Formula & Case & Theory & Remark & Result \\
\hline
3-layer WSe₂ slab with the stacking sequence AbA BcB CbC & registry given bottom first, anions in caps & r²SCAN+rVV10 & not checked against measurements & interlayer E_bind (per interface) 21.97 meV/Å²; potential step ΔV (upper minus lower vacuum) -47.8 mV; 2D polarization Pz (+z upward, normal to the layers) -0.423 pC/m \\
a 5-layer stack of BN in Ab Bc Cb Ba Ab stacking & sites lettered from the bottom, anions in capitals & LDA & not checked against measurements; the LDA lacks long-range dispersion & interlayer E_bind (per interface) 10.14 meV/Å² \\
α-In₂Se₃ bilayer with outward-facing fourfold-coordinated sides along the AbBcA BaCcB → AbBcA CbAaC sliding path & εxx = εyy = -1%, atomic planes listed from the bottom, A/B/C for anions and a/b/c for cations & LDA & not checked against measurements; a layer's own planes slip at some shifts, so it may keep its form only by symmetry; the LDA lacks long-range dispersion & interlayer E_bind 11.28 meV/Å² \\